CoCuNiTi (F-43m), with the lattice vectors of TiCoCuAl / DFT-LDA / calculated band gap 0.0 eV
TiMo3Se6Te2 (Imm2), +2.25% biaxial strain in the (010) plane / MGGAC / calculated band gap 0.0 eV
GeSb (Pmna), with the lattice vectors of SnSb / N12 / calculated band gap 0.0 eV
O4SeZn (I4_1/a), with the lattice vectors of ZnMoO4 / PBE0 / calculated band gap 4.1 eV
Bi2Ge2Te5 (P1), P1 atomic arrangement with 56% mixed pairs / GW (G0W0 from r²SCAN) / calculated band gap 0.5 eV
Co2Ni5Sn (I4/mmm), under an applied pressure of 10 GPa / SCAN+rVV10 / calculated band gap 0.0 eV
NbSeSi (P4/nmm), +0.8% biaxial strain parallel to (001) / HSE06+D3(BJ) / calculated band gap 0.0 eV
Y4Al5Zn (Amm2) / HSE06 hybrid DFT / calculated band gap 0.0 eV
GeS2 (I-42d), -1% biaxial strain parallel to (100) / DFT-LDA / calculated band gap 2.2 eV [lab value: unstrained GeS2 (phase not stated): band gap 3.4 eV]
C3HgMg2N6 (C2/m) / DD-r²SCANH / calculated band gap 3.3 eV
CoV7 (Pm-3) / r2SCAN meta-GGA / calculated band gap 0.0 eV
F (Cmce) / DD-PBE0 / calculated band gap 10.2 eV
Al2Li2Se3Te (Pm), with the lattice vectors of In2Al2Se3Te / rev-vdW-DF2 / calculated band gap 1.1 eV
AsAuSe (P2_1/m) / HSE06 hybrid DFT / calculated band gap 0.0 eV
AgAl4IrSc2 (Amm2) / mBEEF / calculated band gap 0.0 eV
Zr4N2O5 (I4cm), -1% biaxial strain in the (110) plane / HSE06 hybrid DFT / calculated band gap 3.6 eV
CsCuF6 (R-3) / MS1 / calculated band gap 1.4 eV
O4Pb3 (P4_2/mbc) / vdW-DF3-opt1 / calculated band gap 1.2 eV [lab value: band gap 2.14 eV (red lead)]
Au8Ge3S12Si (P1), with the lattice vectors of Ag8SiGe3S12 / HSE06 hybrid DFT / calculated band gap 2.3 eV
Fe2Sn2Y (I4/mmm), with the lattice vectors of YPd2Sn2 / DFT (PBEsol) / calculated band gap 0.0 eV
Ga2Se4Zn (Fd-3m) / evGW0@r²SCAN / calculated band gap 1.5 eV [lab value: Ga2Se4Zn (phase not stated): band gap 2.2 eV (298 K, approximate)]
AsF6RbTl2 (Fm-3m), with the lattice vectors of Cs2RbAsF6 / HSE06 hybrid DFT / calculated band gap 3.6 eV
Al3AsGa5Sb7 (Pmm2) / HSE06 hybrid DFT / calculated band gap 0.9 eV
A15 PdV3 / WC / calculated band gap 0.0 eV [lab value: band gap 0 eV (A15, a metal, no gap)]